Task: estimate the r2SCAN meta-GGA result for Ru3Sn [Pm-3n].
Answer: formation energy 0.4 eV per atom

Q: What does r2SCAN meta-GGA give for BaSrHf2O6 [Cmcm]?
A: The formation energy is -3.6 eV per atom.

Q: What does r2SCAN meta-GGA give for CaGd2SnC [P4/mmm]?
A: The formation energy is -0.6 eV per atom.

Task: estimate the DFT (PBE) result for BaBeAsH [P4/nmm] (spin polarisation off).
Answer: formation energy -0.6 eV per atom

Q: What does r2SCAN meta-GGA give for ε-iron monosilicide [P213]?
A: The formation energy is -0.3 eV per atom.
When FeSi (P213) is measured, the formation enthalpy is -75 kJ/mol.

Q: What does r2SCAN meta-GGA give for zirconium monohydride [P42/m]?
A: The formation energy is -0.4 eV per atom.

Task: estimate the DFT (PBE) result for Ba2BiI [R-3m].
Answer: formation energy -1.3 eV per atom

Task: estimate the r2SCAN meta-GGA result for GdAg3In2 [R3m].
Answer: formation energy -0.2 eV per atom

Task: estimate the rev-vdW-DF2 result for ThSe2 [Pnma].
Answer: formation energy -1.8 eV per atom

Q: What does DFT (PBE) give for YIr2P2 [I4/mmm]?
A: The formation energy is -0.9 eV per atom.

Q: What does r2SCAN meta-GGA give for BaCaTiO4 [I-4]?
A: The formation energy is -3.2 eV per atom.

Task: estimate the r2SCAN meta-GGA result for CaZn5 [P6/mmm].
Answer: formation energy -0.3 eV per atom
In experiments on CaZn5 (P6/mmm), the formation enthalpy is -138.1 kJ/mol, or -0.2386 eV/atom (ξ).

Q: What does r²SCAN+rVV10 give for Fr3AuPb4 [P-4m2]?
A: The formation energy is -0.3 eV per atom.

Q: What does DFT (PBE) give for Nb4B3C [Cmcm]?
A: The formation energy is -0.7 eV per atom.

Task: estimate the DFT (PBE) result for UFeNiRh4 [P4/mmm].
Answer: formation energy -0.1 eV per atom

Task: estimate the r2SCAN meta-GGA result for Li2MgZrO4 [I-4m2].
Answer: formation energy -2.9 eV per atom